First-principles data

We ran DFT-r2SCAN on a (010)-oriented In2AlP2As surface (#44) (film thickness 12.4 Å) and found that its ionization potential (IP) is 5.4 eV.
We ran PBEsol+D3 on the (311) surface of SrB6 (Pm-3m) (6.3 Å film) and found that its work function Φ is 3.7 eV. In experiments on SrB6 (Pm-3m), the work function is 2.67 eV (Richardson constant 0.14 A/cm2K2).
When Sn3Ge3Se3Te2S (#38) is calculated with DFT-PBE (remark: doubtful: it includes the strain energy of another functional's geometry), the mixing enthalpy with respect to Amm2 SnGeSeTe and Amm2 SnGeSeS is 10.63 meV/atom.
When thortveitite-type In2Ge2O7 (C2/m) is calculated with SevenNet-0 (machine-learned potential), the formation energy from the elements is -1.7 eV/atom.